DFT results

crystal; symmetry; system; functional; remark; result
CoIn6; P4/mmm; zinc substituting for indium (site 1 of 3), 1 of 24 replaced; DFT-PBEsol; -; density of electronic states g(E) within roughly 0.4 eV on either side of the Fermi level 0.580 states/eV per atom
hexagonal perovskite BaNiO3; -; chromium substituting for nickel, 1 of 6 replaced; PBEsol+U; -; "theoretical largest energy gap near the Fermi level 0.922 eV; theoretical electronic gap between occupied and empty levels 0.922 eV"
Pt2NiCuAl6(11-20) surface; P3m1; t_film = 6.2 Å; SevenNet-0 (machine-learned potential); -; surface energy per unit area 1.06 J m-2
Cd3Zn4SSe6; Cm; -; DFT-r2SCAN; -; "a 13.68 Å; unit cell dimension b 4.091 Å; c-axis lattice parameter 12.40 Å; lattice parameter β (conventional cell) 95.75 degrees"
Zr2Nb2CN3; R3m; (11-20) surface, 4.8 Å film; r2SCAN+D3(BJ)-ATM; -; work function 3.32 eV
La6Sn2NO; Fm-3m; fluorine substituting for oxygen, 1 of 4 replaced; DFT-r2SCAN; -; "a 10.18 Å; mean dopant–neighbour distance over the 6 closest atoms 2.642 Å; change in average atomic volume 0.406 %"
Ti5VN3; Cmmm; S substituting for N (site 4 of 4), 1 in 12; r2SCAN+D3(BJ); -; substitution energy E_sub 2.54 eV
Ba3Lu2O6; I4/mmm; -; MACE-MPA-0+D3(BJ) (machine-learned potential); -; atomic volume 18.0 A^3/atom
RbKZnGe; Amm2; neutral Zn vacancy, 32-atom cell; DFT-r2SCAN; -; "average outward displacement of the defect's nearest neighbors -1.010 Å; largest atomic shift in the host crystal 1.677 Å"
Mn3Ga4; R-3m; (10-11) surface, 7.1 Å film; DFT-r2SCAN; -; "average nearest-neighbor distance ⟨d_NN⟩ 2.549 Å; separation of the film's two opposite outermost atomic planes 5.896 Å; shortest interatomic distance 2.492 Å"
Mg2C3; C2/m; nitrogen substituting for carbon (5-fold site), 1 of 36 replaced; DFT-HSE06; -; "theoretical largest energy gap near the Fermi level 1.958 eV; theoretical electronic gap between occupied and empty levels 0.000 eV"
Ag2Cu3Al2; R3m; -; vdW-DF3-opt2; -; density of electronic states g(E) within roughly 0.4 eV on either side of the Fermi level 0.314 states/eV per atom
delta-Pd2Al3; P-3m1; (10-10) surface, 14.6 Å film; DFT-r2SCAN; -; "average nearest-neighbor distance ⟨d_NN⟩ 2.508 Å; separation of the film's two opposite outermost atomic planes 13.21 Å; shortest interatomic distance 2.445 Å"
Ba3GeO; Pnma; (001) surface, 3.7 Å film; DFT-r2SCAN; -; IP 2.12 eV
K4Ta3BiO12; Im-3m; neutral O interstitial, 40-atom cell, from the pure elements; DFT-HSE06; doubtful: it includes the strain energy of another functional's geometry; defect formation energy 2.97 eV
Nb3ZnIn2; P4/mmm; -; DFT-PBEsol; -; theoretical electronic band gap 0.00 eV